Computed values

Formula & Symmetry & Case & Functional & Remark & Result \\
\hline
GeTeS & I41/acd & temperature: 300, mass of: S, mass: 127.6 & Boltzmann equation in PET-MAD, on a structure that the potential relaxed and DFT didn't, with S's mass set to 127.6 & - & MLIP-BTE ⟨κ$_l$⟩ at 300 K with one element assigned a different mass 0.33 W m⁻¹ K⁻¹; largest principal value of the MLIP-BTE lattice thermal conductivity tensor at 300 K after mass substitution on one element 0.39 W m⁻¹ K⁻¹; Boltzmann-transport lattice thermal conductivity κ$_l$ along the poorest-conducting direction at 300 K from a machine-learned force field after mass substitution on one element 0.30 W m⁻¹ K⁻¹; lattice thermal conductivity anisotropy ratio κ$_{max}$/κ$_{min}$ at 300 K (BTE, machine-learned potential, one element's mass changed) 1.32; average κ$_L$ at 300 K without isotope scattering (MLIP, BTE, one element's mass altered) 0.34 W m⁻¹ K⁻¹; MLIP-BTE average phonon linewidth normalized by frequency at 300 K with mass substitution on one element 2.33 % \\
GaLaMnO$_5$ & Pbam & temperature: 300, mass of: La, mass: 209.0 & Boltzmann equation in PET-OMat, on a structure that the potential relaxed and DFT didn't, with La's mass set to 209 & - & MLIP-BTE ⟨κ$_l$⟩ at 300 K with one element assigned a different mass 8.34 W m⁻¹ K⁻¹; average κ$_L$ at 300 K without isotope scattering (MLIP, BTE, one element's mass altered) 8.36 W m⁻¹ K⁻¹; MLIP-BTE average phonon linewidth normalized by frequency at 300 K with mass substitution on one element 1.55 %; relative coherence contribution to the lattice thermal conductivity at 300 K (BTE, machine-learned potential, mass of one element modified) 5.10 %; four-phonon scattering fraction for heat-carrying phonons at 300 K (BTE, MLIP, one element's mass changed) 3.7 %; mean free path above which phonons carry half of the heat at 300 K (Boltzmann transport equation, machine-learned potential, altered mass for one element) 60.1 nm \\
magnesium gallium oxide & R3m & temperature: 300, mass of: Mg, mass: 112.4 & Boltzmann equation in PET-MAD, on a structure that the potential relaxed and DFT didn't, with Mg's mass set to 112.4 & - & MLIP-BTE ⟨κ$_l$⟩ at 300 K with one element assigned a different mass 14.76 W m⁻¹ K⁻¹; average κ$_L$ at 300 K without isotope scattering (MLIP, BTE, one element's mass altered) 15.36 W m⁻¹ K⁻¹; MLIP-BTE average phonon linewidth normalized by frequency at 300 K with mass substitution on one element 1.50 %; relative coherence contribution to the lattice thermal conductivity at 300 K (BTE, machine-learned potential, mass of one element modified) 4.00 %; four-phonon scattering fraction for heat-carrying phonons at 300 K (BTE, MLIP, one element's mass changed) 4.0 %; mean free path above which phonons carry half of the heat at 300 K (Boltzmann transport equation, machine-learned potential, altered mass for one element) 119.5 nm \\
NiPtS$_2$ & Pmmm & temperature: 300, mass of: S, mass: 79.0 & Boltzmann equation in PET-MAD, on a structure that the potential relaxed and DFT didn't, with S's mass set to 79 & - & MLIP-BTE ⟨κ$_l$⟩ at 300 K with one element assigned a different mass 31.42 W m⁻¹ K⁻¹; largest principal value of the MLIP-BTE lattice thermal conductivity tensor at 300 K after mass substitution on one element 38.06 W m⁻¹ K⁻¹; Boltzmann-transport lattice thermal conductivity κ$_l$ along the poorest-conducting direction at 300 K from a machine-learned force field after mass substitution on one element 23.49 W m⁻¹ K⁻¹; lattice thermal conductivity anisotropy ratio κ$_{max}$/κ$_{min}$ at 300 K (BTE, machine-learned potential, one element's mass changed) 1.62; average κ$_L$ at 300 K without isotope scattering (MLIP, BTE, one element's mass altered) 32.24 W m⁻¹ K⁻¹; MLIP-BTE average phonon linewidth normalized by frequency at 300 K with mass substitution on one element 0.42 % \\
Ge$_2$HfO$_6$ & P4$_2$/mnm & temperature: 300, grain: 20, mass of: Hf, mass: 72.6 & Boltzmann equation in PET-MAD, on a structure that the potential relaxed and DFT didn't, with Hf's mass set to 72.6 & - & MLIP-BTE ⟨κ$_l$⟩ at 300 K with one element assigned a different mass 16.13 W m⁻¹ K⁻¹; largest principal value of the MLIP-BTE lattice thermal conductivity tensor at 300 K after mass substitution on one element 19.84 W m⁻¹ K⁻¹; Boltzmann-transport lattice thermal conductivity κ$_l$ along the poorest-conducting direction at 300 K from a machine-learned force field after mass substitution on one element 14.28 W m⁻¹ K⁻¹; lattice thermal conductivity anisotropy ratio κ$_{max}$/κ$_{min}$ at 300 K (BTE, machine-learned potential, one element's mass changed) 1.39; average κ$_L$ at 300 K without isotope scattering (MLIP, BTE, one element's mass altered) 16.42 W m⁻¹ K⁻¹; MLIP-BTE average phonon linewidth normalized by frequency at 300 K with mass substitution on one element 1.50 % \\
HfAl4C4 & P-3m1 & temperature: 300, mass of: Hf, mass: 27.0 & Boltzmann equation in PET-MAD, on a structure that the potential relaxed and DFT didn't, with Hf's mass set to 27 & without scattering by electrons & MLIP-BTE ⟨κ$_l$⟩ at 300 K with one element assigned a different mass 36.57 W m⁻¹ K⁻¹; largest principal value of the MLIP-BTE lattice thermal conductivity tensor at 300 K after mass substitution on one element 41.01 W m⁻¹ K⁻¹; Boltzmann-transport lattice thermal conductivity κ$_l$ along the poorest-conducting direction at 300 K from a machine-learned force field after mass substitution on one element 27.70 W m⁻¹ K⁻¹; lattice thermal conductivity anisotropy ratio κ$_{max}$/κ$_{min}$ at 300 K (BTE, machine-learned potential, one element's mass changed) 1.48; average κ$_L$ at 300 K without isotope scattering (MLIP, BTE, one element's mass altered) 36.72 W m⁻¹ K⁻¹; κ$_{lat}$(300 K) along the a axis from the BTE with MLIP force constants and mass substitution on one element 41.01 W m⁻¹ K⁻¹ \\
Al$_4$As$_4$HgTe & Imm2 & temperature: 300, mass of: Al, mass: 9.0 & Boltzmann equation in PET-MAD, on a structure that the potential relaxed and DFT didn't, with Al's mass set to 9 & - & MLIP-BTE ⟨κ$_l$⟩ at 300 K with one element assigned a different mass 2.81 W m⁻¹ K⁻¹; average κ$_L$ at 300 K without isotope scattering (MLIP, BTE, one element's mass altered) 2.83 W m⁻¹ K⁻¹; MLIP-BTE average phonon linewidth normalized by frequency at 300 K with mass substitution on one element 3.14 %; relative coherence contribution to the lattice thermal conductivity at 300 K (BTE, machine-learned potential, mass of one element modified) 5.02 %; four-phonon scattering fraction for heat-carrying phonons at 300 K (BTE, MLIP, one element's mass changed) 14.2 %; mean free path above which phonons carry half of the heat at 300 K (Boltzmann transport equation, machine-learned potential, altered mass for one element) 12.3 nm \\
indium tellurate & P4$_2$/mnm & temperature: 300, mass of: In, mass: 70.0 & Boltzmann equation in PET-MAD, on a structure that the potential relaxed and DFT didn't, with In's mass set to 70 & - & MLIP-BTE ⟨κ$_l$⟩ at 300 K with one element assigned a different mass 18.51 W m⁻¹ K⁻¹; largest principal value of the MLIP-BTE lattice thermal conductivity tensor at 300 K after mass substitution on one element 18.80 W m⁻¹ K⁻¹; Boltzmann-transport lattice thermal conductivity κ$_l$ along the poorest-conducting direction at 300 K from a machine-learned force field after mass substitution on one element 17.93 W m⁻¹ K⁻¹; lattice thermal conductivity anisotropy ratio κ$_{max}$/κ$_{min}$ at 300 K (BTE, machine-learned potential, one element's mass changed) 1.05; average κ$_L$ at 300 K without isotope scattering (MLIP, BTE, one element's mass altered) 18.70 W m⁻¹ K⁻¹; MLIP-BTE average phonon linewidth normalized by frequency at 300 K with mass substitution on one element 1.17 % \\